Relaxed structures from a DFT study of a Ge vacancy near the interface of HfO2/SiO2 on Si0.75Ge0.25(001) strained to Si

They can include metastable forms and reference structures, such as a clean host or a free molecule. Learned potentials proposed many of the starting structures, and made any amorphous part.

A periodic cell (Ge43H8Hf66O260Si200, charge +2), relaxed in HSE06:
577
Lattice="10.8885 10.8885 0 -10.8885 10.8885 0 1.0626 -0.3853 38.1647" pbc="T T T"
O -7.984 13.63 0.133
O 2.873 13.644 0.126
O -2.558 8.134 0.175
Si -1.385 9.255 0.207
Si 4.073 14.744 0.227
Si -6.809 14.755 0.228
O -2.537 19.017 0.167
Si -1.379 20.154 0.202
Si 1.982 6.997 0.321
Si -6.787 9.372 0.301
Si 4.062 9.366 0.267
Si 1.617 12.633 0.331
Si 2.017 17.945 0.295
Si 1.629 1.777 0.369
Si -3.648 6.964 0.405
Si -3.664 17.879 0.398
Si -3.334 12.673 0.473
Si 7.59 12.711 0.523
Si -1.725 14.469 0.492
Si -1.585 3.575 0.619
Si 0.267 8.13 1.518
Ge 2.839 10.936 1.534
Si 0.258 19.01 1.508
Ge -5.283 8.146 1.644
Ge 5.624 8.223 1.613
Ge -8.082 10.93 1.578
Si -2.348 10.931 1.642
Si 8.559 10.932 1.649
Si -5.161 13.68 1.6
Si 5.723 13.671 1.608
Si 3.079 16.382 1.638
Si 3.103 5.463 1.697
Ge -2.589 16.272 1.739
Ge -2.547 5.383 1.764
Ge 0.079 13.642 1.765
Ge 0.247 2.759 1.984
Si -6.39 12.081 2.763
Ge -3.857 9.6 2.945
Si 4.322 12.256 2.912
Si -1.023 6.755 2.958
Si -9.359 9.482 2.998
Si 1.528 9.531 2.971
Ge 7.034 9.636 2.974
Ge 1.56 15.101 2.996
Si -1.076 17.664 2.961
Si -3.958 4.095 3.147
Si -6.546 6.778 3.117
Si 4.359 6.852 3.076
Si -1.104 1.281 3.21
Si -1.111 12.184 3.175
Si -3.969 14.982 3.155
Ge 1.899 4.121 3.332
Ge 2.945 13.613 4.334
Ge -2.521 19.011 4.33
Si -2.541 2.706 4.439
Ge -2.455 8.135 4.367
Si -7.974 8.162 4.38
Si 2.91 8.206 4.363
Si -5.261 10.911 4.431
Si 5.611 10.934 4.373
Si -2.538 13.6 4.421
Si 0.191 16.381 4.435
Si 5.562 5.436 4.481
Si -5.232 5.46 4.528
Si 0.258 5.473 4.475
Si -10.65 10.789 4.476
Si 0.264 10.847 4.47
Si 3.945 4.054 5.511
Si -1.165 4.096 5.779
Si -3.844 6.821 5.826
Si 6.981 6.792 5.814
Si 1.534 6.906 5.767
Si -6.608 9.505 5.769
Si -1.162 9.547 5.77
Si 4.273 9.556 5.759
Si -3.925 12.282 5.752
Si 1.592 12.261 5.791
Si 6.962 12.257 5.754
Si -1.166 14.979 5.779
Si 4.254 14.98 5.777
Si 1.556 17.717 5.756
Si -1.195 20.359 5.802
Si -9.482 12.059 6.035
Ge -5.459 13.619 6.98
Ge 2.851 5.465 7.108
Si 5.628 8.186 7.149
Ge -2.558 10.904 7.14
Ge 8.324 10.879 7.135
Si 0.202 13.617 7.149
Ge 5.6 13.603 7.15
Si 0.167 2.763 7.207
Si -2.485 5.47 7.183
Si -5.226 8.179 7.174
Ge 0.145 8.183 7.188
Si -7.88 10.89 7.2
Si 2.954 10.934 7.161
Si -2.525 16.341 7.151
Ge 2.897 16.349 7.158
Ge 0.155 18.998 7.167
Ge -4.009 14.997 8.45
Ge -3.91 4.122 8.542
Si -6.583 6.805 8.531
Si 4.29 6.795 8.504
Ge 1.549 9.589 8.544
Si 9.69 12.231 8.541
Si -1.168 12.264 8.511
Si 1.524 14.985 8.543
Si 1.526 4.121 8.565
Si -1.182 6.806 8.602
Ge -9.384 9.543 8.551
Si -3.895 9.539 8.56
Si 6.975 9.52 8.559
Si -6.612 12.281 8.585
Si 4.275 12.257 8.584
Si -1.211 17.661 8.596
Si 2.919 2.796 9.905
Si -5.277 5.469 9.948
Si 5.588 5.46 9.921
Ge -7.928 8.164 9.947
Si -2.55 8.185 9.945
Ge 2.932 8.158 9.927
Si 8.333 8.175 9.935
Si -5.212 10.923 9.925
Si 0.118 10.9 9.91
Si 5.664 10.908 9.93
Si 11.007 10.893 9.922
Ge -2.602 13.586 9.888
Si 2.926 13.678 9.897
Si 0.178 16.322 9.938
Si 0.179 5.453 9.96
Ge 8.327 13.592 9.961
Si 1.527 1.397 11.131
Si 1.525 12.287 11.122
Si -1.247 14.998 11.243
Si -1.21 4.112 11.289
Si -3.928 6.832 11.28
Si 1.54 6.807 11.326
Si 6.949 6.82 11.264
Si -1.217 9.547 11.346
Si 4.347 9.54 11.268
Si 9.662 9.534 11.349
Si -6.535 9.566 11.274
Si 4.283 15 11.349
Si 1.527 17.692 11.311
Si 4.281 4.114 11.354
Si -3.911 12.235 11.387
Si 6.971 12.22 11.397
Ge 0.145 2.655 12.547
Ge -7.956 10.99 12.5
Ge 2.927 10.983 12.488
Ge 0.118 13.542 12.516
Ge -2.587 5.475 12.691
Si 2.953 5.536 12.703
Ge -5.227 8.192 12.743
Si 0.18 8.18 12.674
Ge 5.657 8.18 12.738
Ge -2.594 16.358 12.675
Si 2.952 16.425 12.691
Si 0.181 19.064 12.672
Si -2.579 10.863 12.79
Si 8.31 10.858 12.797
Si -5.254 13.62 12.755
Si 5.633 13.62 12.758
Ge 1.519 14.965 13.848
Ge 1.542 4.074 13.879
Si -9.27 9.588 13.862
Si 1.618 9.589 13.861
Si -1.172 6.848 14.066
Si -6.628 12.219 14.062
Si -1.15 12.201 14.051
Si 4.253 12.215 14.053
Si 9.743 12.197 14.059
Si -3.935 14.989 14.149
Si -1.181 17.733 14.055
Si 4.211 6.912 14.184
Si 6.955 14.987 14.154
Si 4.208 17.804 14.176
Ge -3.877 9.521 14.342
Ge 7.008 9.511 14.339
Si 2.615 2.5 15.228
Si -0.003 5.208 15.221
Si 2.601 13.393 15.208
Si -0.01 16.096 15.21
Si 0.524 0.169 15.29
Si -2.208 2.959 15.314
Si -7.656 8.772 15.34
Si 3.23 8.772 15.34
Si 0.52 11.059 15.284
Si -2.212 13.848 15.309
Si -5.073 5.757 15.445
Si 5.816 5.753 15.45
Si -5.858 10.421 15.382
Si 5.027 10.422 15.376
Si -2.654 7.826 15.628
Si 8.233 7.823 15.626
O 1.538 1.375 15.709
O 1.528 12.27 15.701
O -1.106 4.097 15.761
O -1.11 14.986 15.757
O -3.847 6.748 15.859
O 7.045 6.741 15.867
H 0.76 5.813 16.328
H 0.758 16.704 16.313
O 3.021 14.195 16.547
O 3.038 3.292 16.571
O -2.745 13.079 16.643
O 8.152 13.075 16.647
O 0.285 10.243 16.684
O 0.288 21.128 16.689
O 2.454 8.653 16.804
H -5.614 10.854 16.786
H 5.279 10.852 16.78
O 2.456 19.541 16.805
O 5.106 5.397 16.866
O 5.104 16.295 16.862
O -2.009 8.06 17.116
O -2.002 18.95 17.11
Si 1.258 9.366 17.668
Si 1.262 20.252 17.672
O -4.434 14.424 18.034
O 6.461 14.434 18.02
Si 2.571 3.377 18.12
Si 2.567 14.267 18.101
O 1.053 3.982 18.221
O -0.86 5.91 18.155
Si -3.046 13.599 18.15
Si 7.844 13.602 18.15
O 1.051 14.872 18.215
O -0.86 16.798 18.151
Si 5.301 4.64 18.275
Si 5.302 15.53 18.267
Si -1.113 7.495 18.361
O 0.314 8.251 18.354
Si -1.111 18.383 18.359
O 0.318 19.137 18.356
O -1.678 3.473 18.616
O -1.68 14.361 18.613
O -8.237 12.789 18.736
O 2.646 12.786 18.71
O 3.811 4.211 18.775
Si -0.401 4.487 18.804
O -8.939 10.267 18.817
O 1.945 10.268 18.815
O 3.812 15.091 18.759
Si -0.403 15.375 18.8
O -3.438 12.384 19.11
O 7.441 12.393 19.115
O -4.957 5.556 19.442
O 5.938 5.558 19.443
Si -8.843 11.64 19.679
Si 2.045 11.646 19.668
O -1.881 7.744 19.788
O -1.881 18.632 19.785
O 0.542 1.252 20.045
O 0.544 12.15 20.039
O -4.237 10.072 20.127
O 6.648 10.075 20.126
O -0.189 4.713 20.373
Si -3.371 11.431 20.404
Si 7.512 11.435 20.404
O -0.19 15.601 20.369
O -1.778 11.143 20.596
O 9.105 11.145 20.594
Si -4.519 5.183 20.961
O -7.977 11.46 21.02
O 2.915 11.472 21.008
Si -4.516 16.072 20.963
Si -0.52 1.022 21.214
O -3.079 4.528 21.236
Si -0.514 11.913 21.211
O -3.077 15.415 21.238
Si -1.703 7.982 21.387
Si -1.701 18.871 21.384
Hf -4.903 8.796 21.457
Hf 5.986 8.795 21.455
O -5.623 15.049 21.592
O 5.264 15.049 21.592
O -4.523 6.656 21.657
O 6.367 6.656 21.658
O 3.236 5.759 21.83
O -0.539 8.939 21.769
O -3.833 12.095 21.791
O 7.053 12.098 21.792
O 3.237 16.649 21.83
O -0.536 19.826 21.764
Hf -1.193 4.455 21.99
O -6.745 8.227 22.043
O 4.145 8.226 22.038
Hf -1.19 15.346 21.989
O -0.871 2.407 22.053
O -0.869 13.296 22.053
O -1.586 6.568 22.227
O -3.049 8.555 22.199
O 7.842 8.556 22.196
O -1.586 17.457 22.225
O 2.845 3.146 22.329
O 1.55 7.706 22.308
O 2.842 14.037 22.326
O 1.549 18.593 22.312
Si 3.876 4.37 22.356
Si 3.875 15.259 22.355
O 0.129 0.271 22.495
Si 3.008 7.188 22.532
O 0.142 11.162 22.489
Si 3.008 18.077 22.534
O -5.487 10.258 22.736
O 5.404 10.256 22.735
Hf -7.76 11.922 22.933
Hf 3.126 11.925 22.924
O 0.377 4.8 23.306
Hf 0.692 9.234 23.287
O 0.378 15.69 23.307
Hf 0.689 20.121 23.289
O -8.305 9.96 23.443
O 2.587 9.962 23.436
Hf -3.325 6.632 23.486
Hf -3.324 17.521 23.486
Hf -4.319 11.734 23.683
Hf 6.568 11.733 23.683
O -6.008 12.822 23.735
O 4.877 12.819 23.732
O 1.574 1.816 23.874
O 1.577 12.706 23.875
O 3.831 4.6 24.009
O -4.429 5.005 23.988
O 3.83 15.487 24.009
O -4.428 15.895 23.988
Hf -0.463 1.539 24.11
O -2.045 4.86 24.102
Hf -0.461 12.43 24.106
O -2.045 15.749 24.102
O 3.339 7.211 24.204
O -5.019 7.603 24.207
O 5.87 7.604 24.206
O -2.492 12.87 24.161
O 8.396 12.868 24.163
O 3.339 18.098 24.206
Hf 1.834 3.827 24.332
Hf -6.455 9.192 24.288
Hf 4.434 9.193 24.287
Hf 1.833 14.716 24.334
O 0.564 7.826 24.818
O 0.563 18.714 24.82
Hf -0.473 6.029 24.885
O -2.171 7.433 24.942
O -0.252 10.612 24.893
O 10.637 10.611 24.899
Hf -0.473 16.918 24.887
O -2.171 18.323 24.942
O -4.675 10.151 25.051
O 6.212 10.15 25.052
Hf 5.032 5.915 25.152
O -7.184 11.215 25.231
O 3.704 11.212 25.232
Hf -3.399 14.493 25.177
Hf 7.488 14.492 25.177
Hf 5.031 16.802 25.153
O 0.109 3.06 25.418
O 0.108 13.947 25.417
O 1.366 5.48 25.611
O 1.365 16.369 25.614
O -4.323 12.561 25.687
O 6.563 12.562 25.685
Hf -6.361 13.073 25.867
Hf 4.526 13.072 25.864
O 2.703 3.003 26.049
O 2.703 13.892 26.05
O -5.313 14.892 26.097
O 5.574 14.892 26.096
Hf 2.146 7.311 26.167
O -7.188 8.768 26.186
O 3.7 8.768 26.185
Hf 2.146 18.2 26.169
O -4.199 6.263 26.493
O 6.69 6.263 26.493
O 3.744 6.022 26.671
O -2.281 9.759 26.679
O 8.605 9.761 26.68
O 3.744 16.909 26.671
O -1.108 5.99 26.764
O -1.111 16.878 26.765
Hf -2.593 7.572 26.941
Hf 8.294 7.574 26.941
Hf -0.363 10.423 26.945
Hf -4.062 10.637 26.909
Hf 6.822 10.635 26.912
O 1.454 0.769 27.029
O 1.275 9.115 27.033
Hf 10.523 10.423 26.95
O 1.454 11.657 27.025
O 1.275 20.004 27.035
O -2.911 3.745 27.073
Hf -7.872 10.465 27.072
Hf 3.016 10.464 27.072
O -2.912 14.634 27.073
O -0.96 1.451 27.206
O -0.962 12.338 27.205
Hf 0.932 2.707 27.314
Hf 0.932 13.595 27.316
O -6.206 11.787 27.514
O 4.685 11.785 27.511
O -4.386 8.82 27.726
O 6.505 8.815 27.727
Hf -4.384 4.913 28.06
Hf -4.385 15.8 28.06
O 1.926 6.888 28.225
O -0.918 7.923 28.182
O 1.928 17.778 28.227
O -0.917 18.813 28.18
O -3.635 12.018 28.343
O 7.256 12.019 28.34
O -0.507 3.905 28.366
O -0.508 14.794 28.363
O 2.237 3.777 28.483
Hf -2.023 13.379 28.536
Hf 8.867 13.379 28.538
O 2.238 14.666 28.483
O -5.987 14.562 28.64
O 4.903 14.564 28.639
Hf 3.372 5.464 28.651
O -2.865 6.162 28.709
Hf 3.372 16.352 28.651
O -2.867 17.053 28.711
Hf -0.932 5.852 28.901
Hf -0.934 16.741 28.9
O -5.678 6.395 29.008
O 5.211 6.392 29.011
O -8.117 9.702 29.035
O 2.772 9.699 29.034
O -0.269 10.319 29.03
O 10.62 10.319 29.036
Hf 0.829 8.503 29.132
Hf 0.83 19.393 29.133
Hf -5.301 12.756 29.361
Hf 5.592 12.761 29.357
O 0.922 1.859 29.54
O 0.922 12.749 29.529
Hf -5.121 8.331 29.553
Hf 5.775 8.327 29.558
O -3.597 14.342 29.573
O 7.294 14.343 29.572
O -5.497 10.473 29.815
O 5.398 10.467 29.807
O -7.163 12.384 30.077
O 3.732 12.383 30.068
O 0.17 6.933 30.279
O 0.169 17.822 30.278
Hf 2.358 2.966 30.363
O -1.628 12.746 30.429
O 9.26 12.744 30.431
Hf 2.362 13.848 30.361
O 2.887 5.106 30.54
O -3.51 8.209 30.54
O 7.388 8.227 30.547
O 2.894 15.987 30.541
Hf 3.605 10.349 30.682
Hf -7.294 10.353 30.688
Hf 0.004 11.365 30.737
Hf 10.892 11.365 30.746
O -1.343 4.628 30.931
O -1.342 15.517 30.925
O 0.914 9.349 31.043
O 0.92 20.238 31.045
O -6.474 8.474 31.068
O 4.422 8.472 31.073
O -5.028 13.359 31.415
O 5.866 13.357 31.41
Hf -2.958 14.114 31.552
Hf 7.931 14.112 31.554
O 1.945 0.833 31.795
O 1.076 3.679 31.835
O 1.952 11.719 31.768
O 1.076 14.561 31.831
Si -0.294 4.485 32.138
Si -3.169 8.406 32.102
Si 7.724 8.41 32.112
Si -0.294 15.368 32.131
O 3.523 3.386 32.221
O 3.527 14.268 32.227
O -3.807 15.797 32.25
O -3.805 4.908 32.252
Hf 0.279 7.855 32.291
Hf 0.281 18.739 32.29
O 2.407 7.208 32.438
O -1.709 7.85 32.37
O -1 10.973 32.44
O 2.409 18.09 32.429
O -1.706 18.735 32.373
O -3.42 9.949 32.486
O 7.475 9.949 32.517
O 9.891 10.977 32.451
Hf 2.526 5.181 32.613
Hf 2.526 16.063 32.612
Si -6.054 13.477 32.676
Si 4.84 13.469 32.673
O 0.362 5.805 32.779
O -3.059 12.594 32.815
O 7.834 12.596 32.821
O 0.363 16.687 32.776
O -4.367 7.582 32.925
O 6.52 7.583 32.922
O -7.659 9.832 32.883
O 3.22 9.827 32.877
O 4.744 5.945 33.11
Hf -6.817 7.943 33.118
Hf 4.067 7.945 33.13
Si -2.467 11.129 33.083
Si 8.428 11.134 33.104
O -6.639 12.013 33.081
O 4.256 11.998 33.057
O 4.75 16.831 33.12
Si 6.391 5.934 33.248
Si 2.75 11.35 33.153
Si -8.139 11.35 33.175
O -1.084 3.581 33.265
Si -4.491 5.932 33.253
O -1.092 14.459 33.25
O -5.458 14.194 34.019
O 5.449 14.171 34.017
O 0.324 8.693 34.102
O 0.325 19.583 34.097
O 1.945 0.766 34.514
O 1.93 11.667 34.471
O 2.449 5.179 34.585
O 2.452 16.077 34.583
O -3.668 5.832 34.666
O -2.61 10.941 34.712
O 8.297 10.957 34.735
O -3.683 16.724 34.664
Si -0.876 3.43 34.91
Si -0.883 14.31 34.898
O 3.449 7.581 35.006
O 3.439 18.492 34.99
O 0.641 2.873 35.282
O 0.641 13.768 35.26
O -1.598 7.448 35.433
O -1.603 18.339 35.424
O 3.505 2.517 35.547
O -1.221 4.898 35.479
Si -0.1 8.115 35.528
O -2.061 13.372 35.453
O 3.511 13.399 35.517
O 8.823 13.398 35.459
Si -5.762 13.669 35.538
Si 5.135 13.659 35.539
O -1.244 15.781 35.45
Si -0.105 19.007 35.523
Si 1.971 1.947 35.626
Si -2.375 6.043 35.624
Si 2.466 6.421 35.607
Si 1.975 12.835 35.595
Si -2.384 16.936 35.616
Si 2.463 17.329 35.593
Si -3.063 12.118 35.708
Si 7.846 12.131 35.739
O 6.232 12.448 35.711
O -4.671 12.453 35.682
O 0.97 6.972 35.919
O 0.962 17.859 35.91
O -0.054 9.187 36.79
O -5.426 14.663 36.8
O 5.454 14.66 36.796
O -0.052 20.082 36.782
O 1.866 1.288 37.117
O 2.85 5.819 37.087
O -3.004 5.974 37.127
O 1.882 12.137 37.058
O 2.878 16.758 37.07
O -3.006 16.873 37.12
H 5.721 9.529 37.187
O -2.765 11.645 37.224
H -5.112 9.624 37.274
O 8.193 11.689 37.252
H -0.17 14.549 37.35
H 0.035 3.617 37.485
O -6.878 7.94 38.01
O 4.046 7.82 38.053
